Computed values

Crystal & Symmetry & Case & Functional & Remark & Result \\
\hline
Mg$_2$Al$_2$Se$_5$ & P$\bar{3}$m1, no. 164 & +1.5% shear deformation between [1$\bar{1}$00] and [0001] & rev-vdW-DF2 & - & calculated lowest direct band-gap energy E$_{dir}$ 1.130 eV \\
NbV3 & P4/nmm & on the lattice of HfV3 & DFT (LDA) & - & density of electronic states g(E) within roughly 0.2 eV on either side of the Fermi level 1.560 states/eV per atom \\
Fe2AlSi & P4/mmm & - & MACE-MPA-0 (machine-learned potential) & without LO-TO splitting & highest phonon wavenumber at q = 0 (without LO–TO splitting) 326 cm⁻¹ \\
AlBN$_2$ & P2$_1$/m, no. 11 & - & rev-vdW-DF2 & - & cell volume per atom 11 A^3/atom \\
Hf$_4$Co$_2$NiPt & Pm, no. 6 & at 20 gigapascals & OFR2 & - & density of electronic states g(E) within roughly 0.2 eV on either side of the Fermi level 0.638 states/eV per atom \\
CrSn$_3$ & I4/mmm, no. 139 & - & DFT (r2SCAN) & doubtful: differences from other cells or methods may come from unequal k-meshes, smearings or other settings & largest local magnetic moment (spin contribution) 4.328 μ_B \\
FrRb$_2$NbTe$_4$ & I$\bar{4}$2m, no. 121 & - & LAK & - & reciprocal of the direction-averaged inverse hole effective mass 0.912 m0 \\
y-yttrium disilicate & - & (010) in-plane biaxial strain of +1% & hybrid DFT (HSE06) & - & calculated lowest direct band-gap energy E$_{dir}$ 7.111 eV \\